Computed values

* AlTiBi₂O₆ (P4/mmm): LAK (remark: doubtful: it includes the strain energy of another functional's geometry) formation energy -2.16 eV/atom
* SnMgN₂ (R3m): BLYP formation energy -0.35 eV/atom
* Pb₆C₅Ge (P3m1): r2SCAN+rVV10 formation energy 1.28 eV/atom
* TiSiC2 (P3m1): rSCAN (remark: doubtful: it includes the strain energy of another functional's geometry) formation energy -0.27 eV/atom
* GaAl2N2As (I-4m2): PET-OMAD-S (machine-learned potential) formation energy -0.59 eV/atom
* Au₂Mg (Fd3̄m): SevenNet-0 (machine-learned potential) formation energy -0.34 eV/atom
* SnZrSe₄ (I4̄): DFT (r2SCAN) (remark: doubtful: it includes the strain energy of another functional's geometry) formation energy -0.78 eV/atom
* InB₇N₈ (P6̄m2): PBE+D3(BJ) (remark: doubtful) formation energy 0.13 eV/atom
* As₂STe₂ (R3m): revPBE+D3(BJ) formation energy -0.07 eV/atom
* ordered Ta₀.₅Nb₀.₅Al₃ (C2/m): DFT (PBEsol) (remark: doubtful: it includes the strain energy of another functional's geometry) formation energy -0.37 eV/atom
* Ag₈EuP₄ (I4/m): PBE+U formation energy 0.01 eV/atom
* InPO3 (R3m): DFT-LDA (remark: doubtful: it includes the strain energy of another functional's geometry) formation energy -1.84 eV/atom
* Be15Cr6Pd8 (I-42m): DFT (PBE) formation energy -0.21 eV/atom
* GeSb₂Te₄ (I4̄m2): PET-MAD-S 1.6 (machine-learned potential) (remark: doubtful: it includes the strain energy of another functional's geometry) formation energy 0.01 eV/atom; vs experiment: GeSb2Te4 (layered tetradymite-like, R-3m): formation enthalpy -79.14 kJ/mol, or -0.1172 eV/atom (298 K, silver-saturated, extrapolated from 455-505 K, EMF of galvanic cells)
* ZnPbSeTe (R3m): rev-vdW-DF2 (remark: doubtful: it includes the strain energy of another functional's geometry) formation energy -0.27 eV/atom
* Hf2Ta3NbN6 (P-6m2): DFT (r2SCAN) formation energy -1.43 eV/atom